First-principles data

formula	symmetry	system	functional	result
tetragonal Mg₄As₂S	P4/mmm	-	PET-OMat-S (machine-learned potential)	minimum optical phonon frequency ω_min at the Γ point (imaginary modes negative) 44.28 cm^-1
GeSi3O8	Immm	+3% biaxial strain in the (010) plane, other dimensions held	PET-OMat-S (machine-learned potential)	minimum optical phonon frequency ω_min at the Γ point (imaginary modes negative) 86.42 cm^-1
monoclinic SnGeSe₂	Cm	-	GGA-PBE	minimum optical phonon frequency ω_min at the Γ point (imaginary modes negative) 63.97 cm^-1
rhombohedral KBiF₄	R3̄m	-	LDA	minimum optical phonon frequency ω_min at the Γ point (imaginary modes negative) 69.43 cm^-1
monoclinic W₃ZrSi₅	Cm	-	SevenNet-l3i5 (machine-learned potential)	minimum optical phonon frequency ω_min at the Γ point (imaginary modes negative) 64.48 cm^-1
trigonal In₂GaPAs₂	P3m1	[0001] axis strained uniaxially by +1%	SevenNet-l3i5 (machine-learned potential)	minimum optical phonon frequency ω_min at the Γ point (imaginary modes negative) 53.11 cm^-1
tetragonal NbAs	I4₁md	same cell size and shape as NbP	LDA	minimum optical phonon frequency ω_min at the Γ point (imaginary modes negative) 168.0 cm^-1
hexagonal AuCuV₂Te₄	P6̄m2	-	PET-OMat-S (machine-learned potential)	minimum optical phonon frequency ω_min at the Γ point (imaginary modes negative) 17.29 cm^-1
orthorhombic GeSiO₄	Cmmm	-	GGA-PBEsol	minimum optical phonon frequency ω_min at the Γ point (imaginary modes negative) 179.0 cm^-1; average high-frequency dielectric constant 3.928
Fe2PtPd	P4/mmm	-	EAM (force field)	minimum optical phonon frequency ω_min at the Γ point (imaginary modes negative) 113.8 cm^-1
Ti4C3N	Pm-3m	+3% uniaxial strain along [001]	GGA-PBEsol	minimum optical phonon frequency ω_min at the Γ point (imaginary modes negative) 260.6 cm^-1
tetragonal EuNaInHg	P4/nmm	-	PET-OMat-S (machine-learned potential)	minimum optical phonon frequency ω_min at the Γ point (imaginary modes negative) 14.72 cm^-1
rhombohedral PbGeCTe	R3m	same cell size and shape as PbSiCTe	rVV10	minimum optical phonon frequency ω_min at the Γ point (imaginary modes negative) 46.21 cm^-1
cubic Ca₂AgO₆I	Fm3̄m	-	GGA-PBEsol	minimum optical phonon frequency ω_min at the Γ point (imaginary modes negative) -233.8 cm^-1
Mn3Co3Al2N2	Pmmm	-	MACE-MPA-0 (machine-learned potential)	minimum optical phonon frequency ω_min at the Γ point (imaginary modes negative) 102.5 cm^-1
hexagonal Na₆SbBi	P6̄m2	[0001] axis strained uniaxially by +2%	PET-MAD-S 1.6 (machine-learned potential)	minimum optical phonon frequency ω_min at the Γ point (imaginary modes negative) 48.21 cm^-1